| crystal | space group | method | photon energy at which the direct absorption coefficient reaches 1 μm⁻¹ [eV] | calculated absorption onset relative to the band gap [eV] | photon energy at which the direct absorption coefficient reaches 10 μm⁻¹ [eV] | direct-transition absorption coefficient α(589 nm) [per μm] | ideal PCE at 0.5 μm absorber thickness (direct transitions only) [%] |
|---|---|---|---|---|---|---|---|
| C3H4Cl2N4O4 | Cc | r2SCAN+rVV10 shifted to the HSE06 gap | 3.23 | 0.05 | 3.57 | 0.00 | 2.1 |
| CrVO4-type indium orthophosphate | - | r2SCAN shifted to the HSE06 gap | 6.07 | 1.36 | 6.53 | 0.00 | 0.0 |
| Fr3IBr2 | P-3m1 | r2SCAN+rVV10 shifted to the HSE06 gap | 4.63 | 0.07 | 5.55 | 0.00 | 0.0 |
| RbLaTa2O7 | P4/mmm | r2SCAN shifted to the HSE06 gap | 4.97 | 1.11 | 5.80 | 0.00 | 0.0 |